DFT results

Compound; Case; Method; Remark; Result
the Ni vacancy on Si-terminated fluorite NiSi2(311); ideal cut, lowest-energy termination; r2SCAN; "not checked against measurements; its lowest form is Si vacancy plus Si on Ni's site; a lower path may exist; a lower form of the defect may exist; may depend on the cell's size; this ideal face wouldn't be stable in equilibrium"; "hop-rate prefactor along [0-11] (Vineyard, harmonic approximation) 410 THz; imaginary frequency at the top of the migration barrier along [0-11], given as a positive number 2.7 THz"
the Sc adatom on Al-terminated L12 Al3Sc(110); ideal cut, lowest-energy termination; r2SCAN; "not checked against measurements; its lowest form is Sc on Al's site plus Al adatom; uses lower magnetic states in which it wasn't relaxed"; "harmonic TST attempt frequency for the hop across [001] 11 THz; ν_imag at the saddle point (magnitude), across [001] 2.2 THz"
Si-site vacancy at the Rh/Si-terminated (100) facet of RhSi (B20); bulk-terminated, minimum-surface-energy termination; r2SCAN; not checked against measurements; "Vineyard attempt frequency (along the slower of two perpendicular surface axes) 54 THz; magnitude of the saddle's imaginary frequency (along the slower of two perpendicular surface axes) 2.4 THz"
the Si adatom on Si/Ti-terminated C54 TiSi2(100); ideal cut, with a the shortest axis and c the longest; r2SCAN; "not checked against measurements; a lower path may exist; this ideal face wouldn't be stable in equilibrium; the path runs obliquely to this direction"; "hop-rate prefactor along [0-11] (Vineyard, harmonic approximation) 33 THz; imaginary frequency at the top of the migration barrier along [0-11], given as a positive number 1.9 THz"
the Rh adatom on Rh-terminated Pnma Rh2Si(100); ideal cut, lowest-energy termination; r2SCAN; "not checked against measurements; a lower path may exist"; "harmonic TST attempt frequency for the hop across [010] 4.2 THz; ν_imag at the saddle point (magnitude), across [010] 2.2 THz"
the Si adatom on Hf/Si-terminated C49 HfSi2(001); ideal cut; r2SCAN; "not checked against measurements; a lower path may exist; uses lower magnetic states in which it wasn't relaxed; this ideal face wouldn't be stable in equilibrium"; "harmonic TST attempt frequency for the hop across [100] 44 THz; ν_imag at the saddle point (magnitude), across [100] 2.7 THz"
the Si adatom on Si-terminated fluorite CoSi2(311); ideal cut, lowest-energy termination; r2SCAN; "not checked against measurements; the vibrations may not be converged with the k-points; this ideal face wouldn't be stable in equilibrium"; harmonic TST attempt frequency for the hop across [0-11] 110 THz
silicon vacancy on the Hf/Si-terminated (101) face of Hf2Si in the CuAl2 structure; bulk-terminated, minimum-surface-energy termination; r2SCAN; "not checked against measurements; uses lower magnetic states in which it wasn't relaxed; this ideal face wouldn't be stable in equilibrium"; "harmonic TST attempt frequency for the hop across [-1-11] 36 THz; ν_imag at the saddle point (magnitude), across [-1-11] 2.8 THz"
Si vacancy on the Si/Zr-terminated (111) surface of CrB-type ZrSi; bulk-terminated, minimum-surface-energy termination; r2SCAN; "not checked against measurements; uses lower magnetic states in which it wasn't relaxed"; "hop-rate prefactor along [1-10] (Vineyard, harmonic approximation) 63 THz; imaginary frequency at the top of the migration barrier along [1-10], given as a positive number 3.5 THz"
Cu adatom on Al-terminated θ-CuAl2(211); bulk-terminated, minimum-surface-energy termination; r2SCAN; "not checked against measurements; a lower path may exist; this ideal face wouldn't be stable in equilibrium"; "harmonic TST attempt frequency for the hop across [-111] 430 THz; ν_imag at the saddle point (magnitude), across [-111] 1.5 THz"
Nb adatom on the Al-terminated D0_22-Al3Nb(001) surface; bulk-terminated, minimum-surface-energy termination; r2SCAN; "not checked against measurements; its lowest form is Nb on Al's site plus Al adatom; uses lower magnetic states in which it wasn't relaxed; this ideal face wouldn't be stable in equilibrium"; "frequency factor from Vineyard theory 2.0 THz; absolute value of the imaginary phonon frequency of the saddle-point configuration 1.9 THz"
the Al vacancy on fcc Al(110); ideal cut; r2SCAN; "not checked against measurements; this ideal face wouldn't be stable in equilibrium"; "harmonic TST attempt frequency for the hop across [-110] 24 THz; ν_imag at the saddle point (magnitude), across [-110] 2.4 THz"